tetragonal ZnMnGa4S8 in P-4, no. 81, temperature: 300 by DFT (PBEsol) (remark: without scattering by spins) => lattice thermal conductivity in its best direction at 300 K by the Boltzmann equation in PBEsol 12.10 W/(m K), mean lattice thermal conductivity with one isotope of each element at 300 K by the Boltzmann equation in PBEsol 10.13 W/(m K), lattice thermal conductivity along a at 300 K by the Boltzmann equation in PBEsol 8.88 W/(m K), lattice thermal conductivity along b at 300 K by the Boltzmann equation in PBEsol 8.88 W/(m K), lattice thermal conductivity along c at 300 K by the Boltzmann equation in PBEsol 12.10 W/(m K)
TaRuAs in Pnma by r2SCAN meta-GGA => net magnetic moment 0.00 μB per atom
tetragonal MgCd2ZnSe4 in I-42m, no. 121, temperature: 600, bands: hse06, carriers: electrons, doping: 19 by strained cells' levels (r²SCAN, without spin-orbit coupling) => electrons' deformation potential 4.2 eV
orthorhombic Sr2CaO3 in Fddd, no. 70 by r2SCAN meta-GGA => density 4.55 g/cm³, energy above competing phases 26 meV/atom, cohesive energy 5.39 eV/atom